Crystal; Symmetry; Case; Theory; Remark; Zr-91 spin-dipolar hyperfine constant A_dip (A∥ = A_iso + 2A_dip) [MHz]
m-zirconia; -; La at the Zr position next to an O vacancy defect, charge -2, spin 1/2, on the O site with 3 Zr at a mean 2.09 Å, about C1 symmetry, nucleus: Zr with 7 O at 2.11 to 2.26 Å, 3.27 Å from the atom with the most spin; PBEsol on HSE06 geometries; "hardly checked against measurements for such a metal; the orbital term is left out, and may be large; the isotropic part lacks core polarization"; -4.99
ordered Hf0.5Zr0.5O2; Pc; La at the Hf position next to Si at the Hf position, polar orthorhombic phase, Hf and Zr in alternate (001) planes, charge 0, spin 1/2, about C1 symmetry, nucleus: Zr with 7 O at 2.05 to 2.26 Å, 2.26 Å from the atom with the most spin; HSE06 hybrid DFT; "a lower, rearranged state exists; the isotropic part lacks core polarization"; 0.45